Compound; Symmetry; System; Method; Remark; m_e* [m0]; lab value
KAgAl2F8; Cmmm; -; DFT-PBEsol; -; 0.66; -
NaBiS2; R-3m; -1.6% biaxial strain in the (0001) plane; PW91; -; 0.25; -
Si2GeO6; C222; +2.25% biaxial strain in the (001) plane; DFT-PBEsol; -; 0.53; -
SnGeSSe; Pm; +1.5% biaxial strain in the (001) plane; rVV10; -; 0.37; -
wurtzite boron phosphide; P6_3mc; -1% biaxial strain parallel to (0001); RPBE; -; 0.35; unstrained BP (zincblende, F-43m): electron mass = 0.67 m_e (300 K)
molybdenum trioxide (MoO3); -; free-standing 2D crystal, in-plane strain: +0.75%, biaxial; DFT-PBEsol; -; 0.63; -
ordered Ba0.5Sr0.5TiO3; Pm; +2.4% biaxial strain parallel to (100); DFT-PBEsol; -; 0.61; -
AgAlW2O8; C2/c; -; DFT-PBEsol; -; 2.39; -
MgSnO2; P4/nmm; -; rev-vdW-DF2; -; 0.38; -
ordered Hf0.2Zr0.8O2; R-3m; at a pressure of 3 GPa; DFT-PBE; -; 0.87; -
ordered AlSb0.75As0.25; P-43m; -; LAK; -; 0.19; -
columbite titanium dioxide; -; +1.5% biaxial strain parallel to (010); DFT-PBE; doubtful; 1.94; unstrained TiO2 (anatase, I41/amd): electron mass = 1 m_e (smallest effective mass, slightly oxygen-deficient)
ordered Si0.625Ge0.375; P-43m; at a pressure of 2 GPa; DFT-r2SCAN; -; 0.32; -
SnTeO4; Cmmm; -; DFT (LDA); -; 0.44; -
ordered Sc0.25Ga0.25Al0.5N; P3m1; -; PW91; -; 0.26; -
quartz (silica); P3_221; +1% biaxial (0001) strain at constant perpendicular cell length; DFT-r2SCAN; doubtful: the differences between the cells may be largely numerical noise or rounding; 0.50; SiO2 (amorphous): electron mass = 0.5 m_e (film, tunnelling effective mass, thermally grown thin oxide, Fowler-Nordheim tunnelling)
Li7TaO6; R3; +0.5% biaxial strain in the (0001) plane; DFT-PBE; doubtful; 2.54; -
willemite-II silicon nitride; -; -2.4% [111] uniaxial strain; DFT-PBE; doubtful; 0.75; Si3N4 (amorphous): electron mass = 0.5 m_e (film, approximate value)
YGaO3; R-3c; -; PW91; -; 0.50; -
Ba2TiSnO6; P4/mmm; at a pressure of 4 GPa; DFT-PBEsol; -; 0.40; -
ScInN2; P4/mmm; -; DFT-PBEsol; -; 0.12; -
AuAlTi2O6; Pmm2; -; DFT-PBE; -; 3.06; -
InAlO3; R32; -; SCAN; -; 0.27; -
pyrochlore cadmium pyroantimonate; -; -; DFT-PBEsol; doubtful: the differences between the cells may be largely numerical noise or rounding; 0.18; -